[r2SCAN shifted to the HSE06 gap] Y3ScS6 in P2_1/m: refractive index in the long-wavelength limit = 2.55, high-frequency dielectric constant = 6.50, refractive index at a wavelength of 589 nm = 2.75, Δn(λ → ∞) = 0.013, double refraction for 589 nm light = 0.029, photon energy at which the direct absorption coefficient reaches 1 μm⁻¹ = 2.45 eV
[r2SCAN+rVV10 shifted to the HSE06 gap] MoSe3SBr in P-1: refractive index in the long-wavelength limit = 2.98, high-frequency dielectric constant = 8.85, refractive index at a wavelength of 589 nm = 3.48, Δn(λ → ∞) = 0.516, double refraction for 589 nm light = 0.816, photon energy at which the direct absorption coefficient reaches 1 μm⁻¹ = 2.22 eV
[r2SCAN shifted to the HSE06 gap] defect chalcopyrite HgGa2S4 in I-4: refractive index in the long-wavelength limit = 2.43, high-frequency dielectric constant = 5.93, refractive index at a wavelength of 589 nm = 2.59, Δn(λ → ∞) = 0.045, double refraction for 589 nm light = 0.055, photon energy at which the direct absorption coefficient reaches 1 μm⁻¹ = 2.69 eV; vs experiment: refractive index = 2.79 (at 514.5 nm, in the basal plane, 298 K), size of the birefringence = 0.06 (defect chalcopyrite, approximate)
[r2SCAN+rVV10 shifted to the HSE06 gap] HoInSe2 in R-3m: refractive index in the long-wavelength limit = 2.94, high-frequency dielectric constant = 8.67, refractive index at a wavelength of 589 nm = 3.43, Δn(λ → ∞) = 0.184, double refraction for 589 nm light = 0.368, photon energy at which the direct absorption coefficient reaches 1 μm⁻¹ = 2.15 eV
[r2SCAN+rVV10 shifted to the HSE06 gap] BaAcAgS3 in Cmcm: refractive index in the long-wavelength limit = 2.35, high-frequency dielectric constant = 5.51, refractive index at a wavelength of 589 nm = 2.47, Δn(λ → ∞) = 0.059, double refraction for 589 nm light = 0.068, Abbe number = 14
[r2SCAN shifted to the HSE06 gap] α-PbO2-type SnO2 in Pbcn: refractive index in the long-wavelength limit = 1.96, high-frequency dielectric constant = 3.83, refractive index at a wavelength of 589 nm = 2.00, Δn(λ → ∞) = 0.036, double refraction for 589 nm light = 0.032, Abbe number = 28; vs experiment: SnO2 (cassiterite, P42/mnm): size of the birefringence = 0.1 (single crystal, natural gem); SnO2 (rutile, P42/mnm): refractive index = 2.006, electronic permittivity = 4 (directional average)
[r2SCAN+rVV10 shifted to the HSE06 gap] Nd3Au3Sb4 in I-43d (remark: 4f levels left out): refractive index in the long-wavelength limit = 4.62, high-frequency dielectric constant = 21.4, refractive index at a wavelength of 589 nm = 4.72, photon energy at which the direct absorption coefficient reaches 1 μm⁻¹ = 1.18 eV, calculated absorption onset relative to the band gap = 0.30 eV, photon energy at which the direct absorption coefficient reaches 10 μm⁻¹ = 1.57 eV
[r2SCAN+U shifted to the HSE06 gap] KCuFe(PO4)2 in P2_1/c: refractive index in the long-wavelength limit = 1.73, high-frequency dielectric constant = 2.98, refractive index at a wavelength of 589 nm = 1.76, Δn(λ → ∞) = 0.090, double refraction for 589 nm light = 0.104, Abbe number = 28
[r2SCAN+U shifted to the HSE06 gap] WO(PO4) in P2_12_12_1: refractive index in the long-wavelength limit = 2.05, high-frequency dielectric constant = 4.22, refractive index at a wavelength of 589 nm = 2.63, Δn(λ → ∞) = 0.258, double refraction for 589 nm light = 0.813, photon energy at which the direct absorption coefficient reaches 1 μm⁻¹ = 2.07 eV
[r2SCAN+U+rVV10 shifted to the HSE06 gap] TlPbTiBr6 in P1: refractive index in the long-wavelength limit = 2.17, high-frequency dielectric constant = 4.69, refractive index at a wavelength of 589 nm = 2.27, Δn(λ → ∞) = 0.114, double refraction for 589 nm light = 0.144, photon energy at which the direct absorption coefficient reaches 1 μm⁻¹ = 2.60 eV
[r2SCAN+rVV10 shifted to the HSE06 gap] C30H20Cl2 in P-1: refractive index in the long-wavelength limit = 2.05, high-frequency dielectric constant = 4.20, refractive index at a wavelength of 589 nm = 2.54, Δn(λ → ∞) = 0.771, double refraction for 589 nm light = 1.744, photon energy at which the direct absorption coefficient reaches 1 μm⁻¹ = 2.30 eV
[r2SCAN shifted to the HSE06 gap] GdYO2Cl2 in P4mm: refractive index in the long-wavelength limit = 1.95, high-frequency dielectric constant = 3.79, refractive index at a wavelength of 589 nm = 1.97, Δn(λ → ∞) = 0.040, double refraction for 589 nm light = 0.042, Abbe number = 51
[r2SCAN shifted to the HSE06 gap] CaFe4Si6 in I-42m: refractive index in the long-wavelength limit = 5.77, high-frequency dielectric constant = 33.2, refractive index at a wavelength of 589 nm = 4.09, Δn(λ → ∞) = 0.693, double refraction for 589 nm light = 0.606, photon energy at which the direct absorption coefficient reaches 1 μm⁻¹ = 0.27 eV
[r2SCAN+U shifted to the HSE06 gap] Cs3K3CoF8 in C2/m: refractive index in the long-wavelength limit = 1.47, high-frequency dielectric constant = 2.15, refractive index at a wavelength of 589 nm = 1.48, Δn(λ → ∞) = 0.002, double refraction for 589 nm light = 0.002, Abbe number = 70
[r2SCAN+rVV10 shifted to the HSE06 gap] C16H12BrN3S in P-1: refractive index in the long-wavelength limit = 2.16, high-frequency dielectric constant = 4.68, refractive index at a wavelength of 589 nm = 1.96, Δn(λ → ∞) = 1.151, double refraction for 589 nm light = 1.108, photon energy at which the direct absorption coefficient reaches 1 μm⁻¹ = 1.70 eV
[r2SCAN shifted to the HSE06 gap] NaTlNpF6 in P-31c: refractive index in the long-wavelength limit = 1.50, high-frequency dielectric constant = 2.26, refractive index at a wavelength of 589 nm = 1.52, Δn(λ → ∞) = 0.014, double refraction for 589 nm light = 0.014, Abbe number = 57
[r2SCAN+rVV10 shifted to the HSE06 gap] C4H16Cl2N2O10 in P21/c: refractive index in the long-wavelength limit = 1.56, high-frequency dielectric constant = 2.44, refractive index at a wavelength of 589 nm = 1.57, Δn(λ → ∞) = 0.016, double refraction for 589 nm light = 0.016, Abbe number = 82
[r2SCAN shifted to the HSE06 gap+SOC] K3Ac2BiSe6 in C2/m: refractive index in the long-wavelength limit = 2.44, high-frequency dielectric constant = 5.95, refractive index at a wavelength of 589 nm = 2.73, Δn(λ → ∞) = 0.155, double refraction for 589 nm light = 0.243, Abbe number = 4.2
[r2SCAN+U shifted to the HSE06 gap] FeAlF6 in P-31c: refractive index in the long-wavelength limit = 1.50, high-frequency dielectric constant = 2.25, refractive index at a wavelength of 589 nm = 1.51, Δn(λ → ∞) = 0.017, double refraction for 589 nm light = 0.019, Abbe number = 48
[r2SCAN+rVV10 shifted to the HSE06 gap] C15H15MnN4O5 in P-1: refractive index in the long-wavelength limit = 1.75, high-frequency dielectric constant = 3.06, refractive index at a wavelength of 589 nm = 1.79, Δn(λ → ∞) = 0.136, double refraction for 589 nm light = 0.146, Abbe number = 27
[r2SCAN+rVV10 shifted to the HSE06 gap] Sr6Te5 in C2/m: refractive index in the long-wavelength limit = 2.71, high-frequency dielectric constant = 7.35, refractive index at a wavelength of 589 nm = 2.19, Δn(λ → ∞) = 0.017, double refraction for 589 nm light = 0.493, photon energy at which the direct absorption coefficient reaches 1 μm⁻¹ = 0.82 eV
[r2SCAN+U shifted to the HSE06 gap] Rb2UBr2Cl4 in C2/m: refractive index in the long-wavelength limit = 1.70, high-frequency dielectric constant = 2.88, refractive index at a wavelength of 589 nm = 1.73, Δn(λ → ∞) = 0.027, double refraction for 589 nm light = 0.032, Abbe number = 33
[r2SCAN+rVV10 shifted to the HSE06 gap] C14H13BClF2N3O in P-1: refractive index in the long-wavelength limit = 2.02, high-frequency dielectric constant = 4.10, refractive index at a wavelength of 589 nm = 2.53, Δn(λ → ∞) = 1.041, double refraction for 589 nm light = 2.061, photon energy at which the direct absorption coefficient reaches 1 μm⁻¹ = 2.32 eV
[r2SCAN+U shifted to the HSE06 gap] ZnNi2IrO6 in R3: refractive index in the long-wavelength limit = 3.49, high-frequency dielectric constant = 12.2, refractive index at a wavelength of 589 nm = 2.55, Δn(λ → ∞) = 0.229, double refraction for 589 nm light = 0.260, photon energy at which the direct absorption coefficient reaches 1 μm⁻¹ = 1.11 eV